[r²SCAN] Na3BrI2 (#71), (100) facet, thickness t = 11.0 Å: electron affinity = 1.92 eV